* amorphous gallium-zinc oxide (2:1 Ga:Zn), Ga atom (bonded to 4 O; 3.33 Å from the defect) at interstitial H (charge -1; as a hydroxyl; nearest metals Ga at 2.4 Å, Zn at 2.5 Å, Zn at 3.1 Å, Ga at 3.1 Å and Zn at 3.2 Å): r²SCAN (remark: such values missed their lab check; a learned potential made the glass; it may ionize in a larger cell; metals trap two of the electrons) gallium-71 quadrupolar coupling C_Q 29.2 MHz, EFG asymmetry parameter η 0.66
* amorphous gallium-zinc oxide (5:1 Ga:Zn), Ga atom (bonded to 5 O; 3.63 Å from the defect) at an O vacancy holding one H (charge -1; as H on metal; the missing O was bonded to 2 Ga and 1 Zn; nearest metals Ga at 1.4 Å, Ga at 1.8 Å, Zn at 2.8 Å, Ga at 3.2 Å and Ga at 3.3 Å): HSE06 on r2SCAN geometries (remark: such values missed their lab check; a learned potential made the glass; metals trap two of the electrons) gallium-71 quadrupolar coupling C_Q 14.5 MHz
* amorphous In-Ga oxide (In:Ga = 1:5), Ga atom (bonded to 6 O; 2.92 Å from the defect) at interstitial H (charge -1; as H on metal; nearest metals Ga at 1.6 Å, Ga at 1.9 Å, Ga at 2.6 Å, Ga at 2.9 Å and Ga at 3.0 Å): HSE06 on r2SCAN geometries (remark: such values missed their lab check; a learned potential made the glass; usually not the lowest form at this charge; the sign means little, as η is near 1) gallium-71 quadrupolar coupling C_Q 4.4 MHz
* amorphous indium-gallium oxide (1:2 In:Ga), Ga atom (bonded to 4 O; 3.57 Å from the defect) at an O vacancy holding one H (charge -1; as H on metal; the missing O was bonded to 2 In and 2 Ga; nearest metals In at 1.8 Å, Ga at 2.0 Å, In at 2.1 Å, Ga at 2.5 Å and Ga at 3.7 Å): LAK on r2SCAN geometries (remark: such values missed their lab check; a learned potential made the glass; metals trap two of the electrons, and in HSE06 such forms are almost never as stable as charge +1) gallium-71 quadrupolar coupling C_Q -15.7 MHz
* amorphous indium-gallium oxide (1:1 In:Ga), Ga atom (bonded to 4 O; 3.64 Å from the defect) at an O vacancy holding one H (charge +1; as H on metal; the missing O was bonded to 1 In and 2 Ga; nearest metals Ga at 1.9 Å, In at 2.2 Å, Ga at 2.4 Å, Ga at 2.9 Å and Ga at 3.5 Å): HSE06 on r2SCAN geometries (remark: such values missed their lab check; a learned potential made the glass; the sign means little, as η is near 1) gallium-71 quadrupolar coupling C_Q -9.9 MHz
* a-Ga2O3, Ga atom (bonded to 4 O at 1.82 to 1.86 Å) (the lower in coupling of 2 such), quenched structure 8, no defects: r²SCAN (remark: such values missed their lab check; a learned potential made the glass) gallium-71 quadrupolar coupling C_Q -13.7 MHz, EFG asymmetry parameter η 0.51
* amorphous gallium-zinc oxide (1:1 Ga:Zn), Ga atom (bonded to 4 O; 3.76 Å from the defect) at an O vacancy (charge 0; the missing O was bonded to 1 Ga and 2 Zn; nearest metals Ga at 1.5 Å, Zn at 1.6 Å, Zn at 1.7 Å, Zn at 3.5 Å and Zn at 3.6 Å): HSE06 on r2SCAN geometries (remark: such values missed their lab check; a learned potential made the glass) gallium-71 quadrupolar coupling C_Q 15.3 MHz
* In-Ga-Zn oxide (amorphous, 1:2:1 metal atomic ratio), Ga atom (bonded to 4 O; 3.27 Å from the defect) at interstitial H (charge -1; as a hydroxyl; nearest metals Ga at 2.5 Å, In at 2.7 Å, In at 3.0 Å, Ga at 3.1 Å and Zn at 3.1 Å): LAK on r2SCAN geometries (remark: such values missed their lab check; a learned potential made the glass; it may ionize in a larger cell; metals trap two of the electrons, and in HSE06 such forms are almost never as stable as charge +1; the sign means little, as η is near 1) gallium-71 quadrupolar coupling C_Q -10.5 MHz
* In-Ga-Zn oxide (amorphous, 3:2:1 metal atomic ratio), Ga atom (bonded to 4 O at 1.87 to 1.93 Å), quenched structure 4, no defects: r²SCAN (remark: such values missed their lab check; a learned potential made the glass) gallium-71 quadrupolar coupling C_Q 12.0 MHz, EFG asymmetry parameter η 0.19
* In-Ga-Zn oxide (amorphous, 1:3:2 metal atomic ratio), Ga atom (with a share of the trapped electrons; neighbours O at 1.88, 1.88 and 1.90 Å; nearest metal Zn at 2.49 Å; 1.61 Å from the defect) at an O vacancy with one H 3.6 Å away (charge -1; as H on metal; the missing O was bonded to 1 Ga and 3 Zn; the metals nearest to the vacant site are Zn at 1.2 Å, Ga at 1.6 Å, Zn at 2.4 Å, Ga at 3.0 Å and Ga at 3.5 Å): r²SCAN (remark: such values missed their lab check; a learned potential made the glass; metals trap two of the electrons, and in HSE06 such forms are almost never as stable as charge +1; the sign means little, as η is near 1) gallium-71 quadrupolar coupling C_Q 17.2 MHz, EFG asymmetry parameter η 0.86
* In-Ga-Zn oxide (amorphous, 1:4:1 metal atomic ratio), Ga atom (bonded to 4 O; 3.50 Å from the defect) at an O vacancy holding two H (charge 0; as two H on metals; the missing O was bonded to 2 Ga and 1 Zn; nearest metals Ga at 1.8 Å, Ga at 2.4 Å, Zn at 2.6 Å, Ga at 3.0 Å and Ga at 3.6 Å): r²SCAN (remark: such values missed their lab check; a learned potential made the glass; includes a lasting rearrangement of the glass) gallium-71 quadrupolar coupling C_Q 9.2 MHz, EFG asymmetry parameter η 0.35
* In-Ga-Zn oxide (amorphous, 3:1:1 metal atomic ratio), Ga atom (neighbours O at 1.83, 1.84, 1.92 and 2.01 Å; H at 1.79 Å; nearest metal Ga at 2.99 Å; 1.79 Å from the defect) at an O vacancy with one H 2.1 Å away (charge -1; as H on metal; the missing O was bonded to 1 In and 3 Zn; the metals nearest to the vacant site are Zn at 1.6 Å, Zn at 1.9 Å, In at 2.0 Å, Zn at 2.7 Å and Zn at 3.3 Å): r²SCAN (remark: such values missed their lab check; a learned potential made the glass; it may ionize in a larger cell; metals trap two of the electrons, and in HSE06 such forms are almost never as stable as charge +1) gallium-71 quadrupolar coupling C_Q -25.3 MHz, EFG asymmetry parameter η 0.10
* amorphous In-Ga-Zn oxide (In:Ga:Zn = 2:1:2), Ga atom (bonded to 4 O; 3.23 Å from the defect) at an O vacancy holding two H (charge 0; as two H on metals; the missing O was bonded to 3 In and 1 Zn; nearest metals In at 2.0 Å, Zn at 2.1 Å, In at 2.2 Å, In at 2.3 Å and Zn at 3.6 Å): HSE06 on r2SCAN geometries (remark: such values missed their lab check; a learned potential made the glass) gallium-71 quadrupolar coupling C_Q -12.7 MHz
* amorphous gallium-zinc oxide (1:2 Ga:Zn), Ga atom (bonded to 4 O; 2.69 Å from the defect) at interstitial H (charge -1; as H on metal; nearest metals Zn at 1.7 Å, Ga at 1.8 Å, Ga at 2.7 Å, Zn at 2.8 Å and Zn at 3.0 Å): LAK on r2SCAN geometries (remark: such values missed their lab check; a learned potential made the glass; usually not the lowest form at this charge; includes a lasting rearrangement of the glass) gallium-71 quadrupolar coupling C_Q 17.0 MHz
* amorphous In-Ga-Zn oxide (In:Ga:Zn = 1:3:6), Ga atom (bonded to 4 O; 2.39 Å from the defect) at an O vacancy holding two H (charge +2; as one H on metal and a hydroxyl; the missing O was bonded to 4 Zn; nearest metals Zn at 1.8 Å, Zn at 2.1 Å, Zn at 2.7 Å, Zn at 2.9 Å and Ga at 3.5 Å): LAK on r2SCAN geometries (remark: such values missed their lab check; a learned potential made the glass) gallium-71 quadrupolar coupling C_Q 25.0 MHz
* In-Ga-Zn oxide (amorphous, 2:3:1 metal atomic ratio), Ga atom (bonded to 4 O at 1.82 to 1.87 Å), quenched structure 3, no defects: HSE06 on r2SCAN geometries (remark: such values missed their lab check; a learned potential made the glass) gallium-71 quadrupolar coupling C_Q -7.5 MHz
* a-InGaZnO4 cooled at a rate of 3 × 10¹² K/s, Ga atom (neighbours O at 1.82, 1.84, 1.88 and 1.89 Å; nearest metal Zn at 3.11 Å; 2.24 Å from the defect) at interstitial H (charge +1; as a hydroxyl; nearest metals Ga at 2.2 Å, Zn at 2.4 Å, Zn at 2.4 Å, Zn at 2.5 Å and In at 2.7 Å): LAK on r2SCAN geometries (remark: such values missed their lab check; a learned potential made the glass) gallium-71 quadrupolar coupling C_Q 16.2 MHz, EFG asymmetry parameter η 0.39
* amorphous indium-gallium oxide (3:1 In:Ga), Ga atom (bonded to 5 O; 2.55 Å from the defect) at interstitial H (charge -1; as a hydroxyl; nearest metals In at 2.4 Å, Ga at 2.6 Å, In at 2.6 Å, In at 2.7 Å and In at 2.8 Å): HSE06 on r2SCAN geometries (remark: such values missed their lab check; a learned potential made the glass; it may ionize in a larger cell; metals trap two of the electrons, and in HSE06 such forms are almost never as stable as charge +1) gallium-71 quadrupolar coupling C_Q 13.2 MHz
* amorphous indium-gallium oxide (2:1 In:Ga), Ga atom (bonded to 4 O at 1.85 to 1.96 Å), quenched structure 8, no defects: r²SCAN (remark: such values missed their lab check; a learned potential made the glass) gallium-71 quadrupolar coupling C_Q 17.2 MHz, EFG asymmetry parameter η 0.78